Calculations on ZnO (space group P63mc) doped with 1.2×10²¹ cm⁻³ Re (2.78% of the Zn sublattice) (neutral dopant array, unrelaxed cell (undoped r2SCAN lattice), site symmetry 1, SOC off) with r2SCAN (remark: not checked against measurements; another form is close in energy, and other methods may prefer it) yield an average majority-spin Re d-level energy in the conduction band above the valence-band edge of 3.17 eV, a bottom of the majority-spin rhenium d band within the conduction band above the valence-band edge of 3.05 eV, a majority-spin Re d band top in the conduction band, referenced to the valence band maximum of 3.30 eV, an occupancy of the majority-spin Re d-like state in the CB of 0.0 % and a Re site-projected fraction of the majority-channel Re d-like CB states of 54 %.